Simulation summary

We ran r²SCAN+rVV10 on SiH2I2 on the unpassivated (111) face of bixbyite-phase In2O3 (intact molecule, surface coverage 0.56 nm^-2) (remark: at best metastable, as a reacted form is lower in r2SCAN+rVV10) and found that its minimum I-In distance between adsorbate I and surface In is 3.13 angstrom, its minimum H-In distance between adsorbate H and surface In is 2.01 angstrom, its minimum Si-O distance between adsorbate Si and surface O is 1.71 angstrom, its largest adsorption-induced change in Si-H bond length is 0.160 angstrom and its largest adsorption-induced change in I-Si bond length is 0.103 angstrom.